With r²SCAN, we obtain for a HfVMo(110) slab (Imma) a surface energy per unit area of 2.68 J/m².

Calculations on the (100) surface of PdSe4S2I2 (P-1) with r²SCAN+rVV10 yield a surface energy per unit area of 0.19 J/m².

Calculations on an YPd2B(20-21) slab (P6_222) with r²SCAN yield a surface energy per unit area of 1.74 J/m².

Calculations on the (101) surface of cementite (Fe3C) (Pnma) with r²SCAN yield a surface energy per unit area of 2.30 J/m².

Calculations on a Cu2ZrSn(11-21) slab (P6_3/mmc) with r²SCAN yield a surface energy per unit area of 1.56 J/m².

With r²SCAN+rVV10, we obtain for a CdP2(111) slab (Pna2_1) (remark: may be polar) a surface energy per unit area of 0.81 J/m².

Calculations on a Sb2OSe2(60-1) slab (C2/m) with r²SCAN+rVV10 yield a surface energy per unit area of 0.31 J/m².

Calculations on a scheelite-type CaSeO4(121) slab with r²SCAN+rVV10 yield a surface energy per unit area of 0.81 J/m².

With r²SCAN, we obtain for a Ta3NiB3(023) slab (Cmcm) (spin-restricted) a surface energy per unit area of 3.61 J/m².

Calculations on the (0001) surface of NbAg2 (P6/mmm) with r²SCAN yield a surface energy per unit area of 1.75 J/m².

With r²SCAN, we obtain for a FeCo4Ga(11-2) slab (C2/m) a surface energy per unit area of 2.15 J/m².

Calculations on a La2Mn3Cu9As7(10-10) slab (P-6) with r²SCAN yield a surface energy per unit area of 0.93 J/m².

Calculations on the (10-11) surface of Cu2Cd3P10 (R3m) with r²SCAN (remark: may be polar) yield a surface energy per unit area of 0.70 J/m².

With r²SCAN+U+rVV10, we obtain for a Ruddlesden–Popper Sr3Ti2O7(001) slab (I4/mmm) a surface energy per unit area of 0.90 J/m².

Calculations on a FeGe(20-1) slab (C2/m) with r²SCAN yield a surface energy per unit area of 1.16 J/m².

With r²SCAN, we obtain for a cubic SrMn7O12(321) slab a surface energy per unit area of 1.35 J/m².